DFT results

With r²SCAN, we obtain for (111) cleavage with Pd replacing Ir atoms at the fracture plane in Ir (iridium) (#225) (Pd coverage 3.91 atoms nm⁻² or 1 per 4 primitive 1×1 cells, no net cell charge, cleavage through a 2.22 Å interlayer gap) (remark: this method missed its lab check) a relaxed ΔW_sep per Pd atom (bulk-to-surface E_seg, negative if embrittling) of -0.55 eV and a change in relaxed work of separation ΔW_sep/W_sep,0 relative to the pure crystal of -6.8 %.